DFT results

formula	space group	functional	result
MnPtAu2	P4/mmm	r²SCAN	manganese 3d density of states at the Fermi energy per eV per manganese atom 0.096; platinum 5d density of states at the Fermi energy per eV per platinum atom 0.087; gold 5d density of states at the Fermi energy per eV per gold atom 0.066
Na3Ba7Pt2	Cmmm	r²SCAN	spectral width of the hyperbolic regime 0.00 eV; interband ε_2 averaged over 800–2500 nm 23
Na3UI2Br6	C2/m	r2SCAN+U	m_e* (17° from [10−1]) 11 mₑ; electron effective mass along b 27 mₑ; m_e* (28° from [101]) 32 mₑ
La3RhGa2	Pnma	r²SCAN	nearest-neighbour bond length d(Rh–Ga) 2.61 Å; nearest-neighbour bond length d(La–Rh) 2.85 Å; nearest-neighbour bond length d(La–Ga) 3.11 Å